DFT results

Crystal, System, Functional, Remark, "Arrhenius activation energy E_a,des for desorption of the intact molecule, T = 250 °C [eV]", log10 of the rate constant for non-dissociative desorption in s⁻¹ at 150 °C, log10 of the rate constant for non-dissociative desorption in s⁻¹ at 250 °C, log10 of the rate constant for non-dissociative desorption in s⁻¹ at 350 °C
amorphous SiO2 with 4.1 OH per nm², "tris(acetylacetonato)ruthenium adsorbed on a full inhibitor layer of acetic acid (bound by AcOH + OH* → C2H3O2* + H2O; 3.4 per nm²), less one molecule per cell,, 1.45 nm² cell", transition-state theory on rev-vdW-DF2//r²SCAN+rVV10, not checked against measurements; crowded by its periodic images; one patch of a glass that a learned potential made; the slab has a lower form; with estimated vibrations, 0.91, 8.4, 10.5, 11.9